Simulation summary

Task: estimate the r²SCAN result for a (311) slab of NbV2 intermetallic (space group Fd-3m).
Answer: E_surf 2.70 J m-2

Q: What does r2SCAN+rVV10 give for Cs4TlBi3 intermetallic (space group P21/c)?
A: The computed band gap is 0.00 eV.

Q: What does HSE give for langasite-type La3Ga5ZrO14?
A: The volume per atom is 13.4 A^3/atom.

Q: What does r²SCAN give for calcium iron nitride (Ca2FeN2) (space group C2/m)?
A: The formation enthalpy is -0.90 eV/atom.

Task: estimate the r²SCAN result for a (112) slab of MgCu2Ga3 intermetallic (space group Immm).
Answer: E_surf 1.02 J m-2

Task: estimate the r2SCAN+rVV10 result for InGeS3 (space group P-31m).
Answer: bulk modulus K 35 GPa

Q: What does r²SCAN give for magnesium rhodium arsenide (Mg3Rh4As) (space group I4/mmm)?
A: The computed band gap is 0.00 eV.

Q: What does r²SCAN give for the F interstitial in palladium telluride (Pd2Te) (space group Pnma)?
A: The effective volume of one added fluorine atom is 11.8 Å3 and the difference in total cell magnetic moment (with minus without one interstitial F atom) is 0.00 Bohr magnetons.

Task: estimate the r²SCAN result for lutetium manganese phosphide (Lu2Mn12P7) (space group P-6).
Answer: volumetric mass density 7.05 g cm⁻³, signed distance to the hull of all other phases (positive above) 3 meV/atom, E_coh 4.14 eV/atom and total DOS at the Fermi energy 0.55 per eV per atom

Task: estimate the r²SCAN result for lanthanum beryllium aluminum sulfide (La3BeAlS7) (space group P63).
Answer: volumetric mass density 4.17 g cm⁻³, signed distance to the hull of all other phases (positive above) 66 meV/atom and E_coh 5.32 eV/atom

Q: What does r2SCAN+rVV10 give for HfSeS (space group P3m1)?
A: The bulk modulus K is 37 GPa.

Q: What does r2SCAN+U give for the (11-20) surface of In3VO6 (space group R-3)?
A: The E_surf is 1.15 J m-2.

Q: What does r²SCAN give for Hf3ZrO (space group Cm)?
A: The volumetric mass density is 11.49 g cm⁻³, the signed distance to the hull of all other phases (positive above) is 59 meV/atom, the E_coh is 6.67 eV/atom and the total DOS at the Fermi energy is 0.53 per eV per atom.

Task: estimate the r²SCAN result for Mg2InPN4 (space group Pmn21).
Answer: computed band gap 2.36 eV

Q: What does r²SCAN give for Hf3Pd3Al2 intermetallic (space group Cmcm)?
A: The formation enthalpy is -0.64 eV/atom.

Q: What does r²SCAN give for a neutral missing Au atom in SrAu2In2 intermetallic (space group Pnma)?
A: The total magnetic moment difference (cell with one vacancy minus perfect cell) is 0.00 Bohr magnetons.

Q: What does r²SCAN give for Pd6Au2Al intermetallic (space group C2/m)?
A: The bulk modulus K is 174 GPa.

Q: What does r²SCAN give for Ti8In4CN3 (space group P-3m1)?
A: The volumetric mass density is 6.41 g cm⁻³, the signed distance to the hull of all other phases (positive above) is 0 meV/atom, the E_coh is 5.41 eV/atom and the total DOS at the Fermi energy is 0.54 per eV per atom.

Task: estimate the r2SCAN+U result for potassium cerium manganese oxide (K2CeMnO4) (space group P2/c).
Answer: volume per atom 15.4 A^3/atom

Task: estimate the r2SCAN+rVV10 result for a (021) slab of titanium telluride (TiTe5) (space group Cmcm).
Answer: E_surf 0.24 J m-2

Task: estimate the r²SCAN result for a (10-1) slab of CsBC2F8 (space group P21/m).
Answer: E_surf 0.08 J m-2

Task: estimate the HSE result for PrHf4N6 (space group Cmcm) (remark: 4f levels left out).
Answer: computed band gap 0.00 eV

Q: What does r2SCAN+rVV10 give for CrSe2 (space group P-3m1)?
A: The exfoliation energy without dispersion correction is 11.9 meV/Å².

Task: estimate the r²SCAN result for a (101) slab of MgAg6Al3 intermetallic (space group P21/m).
Answer: workfunction 4.30 eV

Task: estimate the r²SCAN result for a (11-21) slab of Sc2TeO6 (space group P321).
Answer: E_surf 1.31 J m-2

Q: What does r²SCAN give for TeSeO4 (space group Ima2)?
A: The high-frequency dielectric constant ε_∞ (r2SCAN) is 4.26.

Q: What does r²SCAN give for ScPtIn intermetallic (space group P-62m)?
A: The net magnetization is 0.00 μB/atom.

Task: estimate the r²SCAN result for Ag3PSe4 (space group Pmn21) (temperature: 300, carriers: electrons, doping: 19).
Answer: AMSET-calculated n-type mobility at room temperature along the axis with the second-highest mobility 209 cm²/Vs, Fröhlich scattering fraction for electrons in the impurity-free crystal at room temperature 96 %, polar optical phonon scattering rate of electrons in the pure crystal at room temperature 41.9 per ps, AMSET carrier mobility at an n-type doping level of 10¹⁹ cm⁻³ and T = 300 K 298 cm²/Vs, n-type electrical conductivity from AMSET at a carrier density of 10¹⁹ cm⁻³ and T = 300 K 477 S/cm and n-type PF_max at room temperature (AMSET, best axis) 8.4 μW/(cm K²)

Task: estimate the r²SCAN result for PtCu intermetallic (space group P4/mmm).
Answer: formation enthalpy -0.15 eV/atom

Q: What does derived from HSE06, and from the study of self-trapping (r2SCAN+rVV10, with the carrier's self-interaction removed) give for elpasolite Cs2NaScBr6 (space group Fm-3m)?
A: The computed energy gap minus the level depth of the self-trapped hole polaron is 2.58 eV.

Task: estimate the r²SCAN result for hafnium molybdenum nitride (HfMoN2) (space group Pmmn).
Answer: bulk modulus K 319 GPa

Q: What does r²SCAN give for MnNi4 intermetallic (space group Cmmm)?
A: The volume per atom is 11.1 A^3/atom.